{"compound": "strontium manganese niobium oxide (Sr3Mn2NbO9)", "space_group": "P-3m1", "method": "r2SCAN+U", "mean Bader basin volume (Sr) [Å³]": 15.5, "mean Bader basin volume (Mn) [Å³]": 7.0, "mean Bader basin volume (Nb) [Å³]": 8.6, "mean Bader basin volume (O) [Å³]": 12.3}
{"compound": "Co2ZnC", "space_group": "R3m", "method": "r2SCAN", "field gradient Vzz (Zn) [×10²¹ V/m²]": -6.34, "field gradient's asymmetry (Zn)": 0.00, "quadrupole coupling size (Zn) [MHz]": 18.7, "highest NQR line (Zn) [MHz]": 5.61, "field gradient Vzz (C) [×10²¹ V/m²]": 0.71, "field gradient's asymmetry (C)": 0.00}
{"compound": "intermetallic Mg5CuAg6", "space_group": "Immm", "method": "r2SCAN", "resistivity times mean free path along worst axis [×10⁻¹⁶ Ω m²]": 12.3}
{"compound": "Ba2Pd(OH)6", "space_group": "P21/c", "method": "r2SCAN", "mean Bader charge (Ba) [e]": 1.64, "mean Bader charge (Pd) [e]": 0.84, "mean Bader charge (O) [e]": -1.26, "mean Bader charge (H) [e]": 0.58}
{"compound": "cesium promethium actinium telluride (Cs3PmAc2Te6)", "space_group": "C2/m", "method": "r2SCAN+rVV10", "remark": "4f levels left out", "computed least direct gap [eV]": 2.24, "computed band gap with spin-orbit coupling [eV]": 1.64, "computed least direct gap with spin-orbit coupling [eV]": 2.07}
{"compound": "intermetallic HfZnGa", "space_group": "P63/mmc", "method": "r2SCAN", "states at the Fermi level [per eV per atom]": 0.31}
{"compound": "LiB13C2", "space_group": "Imma", "method": "r2SCAN", "field gradient Vzz (Li) [×10²¹ V/m²]": -0.114, "field gradient's asymmetry (Li)": 0.29, "quadrupole coupling size (Li) [MHz]": 0.110, "highest NQR line (Li) [MHz]": 0.056, "field gradient Vzz (C) [×10²¹ V/m²]": -1.66, "field gradient's asymmetry (C)": 0.18}
{"compound": "Pd2AuSb", "space_group": "Fm-3m", "method": "r2SCAN", "colour CIELAB (L*)": 79, "colour CIELAB (a*)": -5, "colour CIELAB (b*)": -2, "colour CIELAB (C*)": 5}
{"compound": "europium ruthenium boride (EuRuB4)", "space_group": "Pbam", "method": "r2SCAN", "volume [Å³ per atom]": 10}
{"compound": "C9H12BNO4", "space_group": "P21", "method": "r2SCAN+rVV10", "volume [Å³ per atom]": 8}
{"compound": "aluminum oxide (Al2O3)", "space_group": "P21/c", "method": "r2SCAN", "formation energy [eV per atom]": -3.2, "experiment": "Al2O3 (α, R-3c): formation enthalpy -1669.8 kJ/mol, or -3.4613 eV/atom (298 K)"}
{"compound": "Zr8Bi2S", "space_group": "C2/m", "method": "r2SCAN", "interband ε2 (0.5 eV)": 62, "interband ε2 (0.75 eV)": 39, "interband ε2 (1 eV)": 31, "interband ε2 (1.25 eV)": 26, "interband ε2 (1.5 eV)": 25, "interband ε2 (2 eV)": 20}
{"compound": "zirconium selenide (Zr2Se3)", "space_group": "C2/m", "method": "r2SCAN", "wavelength (dip in reflectance) [nm]": 540, "reflectance (dip in reflectance) [%]": 21}
{"compound": "Ca2Rh2Sn3", "space_group": "C2/m", "method": "r2SCAN", "bulk modulus [GPa]": 79}
{"compound": "AgCr(PO4)2", "space_group": "P-1", "method": "r2SCAN+U", "shear modulus [GPa]": 44.7, "Young's modulus [GPa]": 109, "Poisson ratio": 0.22, "density [g/cm³]": 3.96, "hydrostatic bulk modulus [GPa]": 56.4, "universal anisotropy index": 1.0}
{"compound": "Y2MoTe3O12", "space_group": "Pnma", "method": "r2SCAN+rVV10", "energy above hull [meV/atom]": 0.0, "cohesive energy [eV/atom]": 5.38, "density [g/cm³]": 5.64, "formation energy with spin-orbit coupling [eV/atom]": -2.239}
{"compound": "intermetallic BaPt2Sn", "space_group": "Pnma", "method": "r2SCAN", "field gradient Vzz (Ba) [×10²¹ V/m²]": -5.57, "field gradient's asymmetry (Ba)": 0.42, "quadrupole coupling size (Ba) [MHz]": 31.8, "highest NQR line (Ba) [MHz]": 16.3, "field gradient Vzz (Sn) [×10²¹ V/m²]": -10.4, "field gradient's asymmetry (Sn)": 0.85}
{"compound": "C10H8N2O", "space_group": "P-1", "method": "r2SCAN+rVV10", "electrons per atom (filled shells, C 2p)": 2.7, "band centre from the valence band top (filled shells, C 2p) [eV]": -5.29, "electrons per atom (filled shells, H 1s)": 0.7, "band centre from the valence band top (filled shells, H 1s) [eV]": -5.53, "electrons per atom (filled shells, O 2p)": 4.2, "band centre from the valence band top (filled shells, O 2p) [eV]": -6.26}
{"compound": "barium hafnium nitride (BaHf4N6)", "space_group": "Cmcm", "method": "r2SCAN", "elastic constant (C11) [GPa]": 423, "elastic constant (C12) [GPa]": 83.6, "elastic constant (C13) [GPa]": 106, "elastic constant (C22) [GPa]": 381, "elastic constant (C23) [GPa]": 129, "elastic constant (C33) [GPa]": 299}
{"compound": "intermetallic ScAl3", "space_group": "R-3m", "method": "r2SCAN", "volume [Å³ per atom]": 17}
{"compound": "cobalt iridium selenide (CoIrSe6)", "space_group": "P-1", "method": "r2SCAN", "absorption of a small sphere in water (400 to 700 nm) [μm²/μm³]": 9.9, "absorption of a small sphere in water (700 to 1350 nm) [μm²/μm³]": 2.8}
{"compound": "yttrium bromide (Y2Br3)", "space_group": "C2/m", "method": "r2SCAN+rVV10", "formation energy [eV per atom]": -1.8}
{"compound": "neodymium erbium selenide (NdErSe3)", "space_group": "Cmcm", "method": "r2SCAN+rVV10", "formation energy [eV per atom]": -2.2}
{"compound": "VNiPd", "space_group": "Imm2", "method": "r2SCAN", "states at the Fermi level [per eV per atom]": 0.64}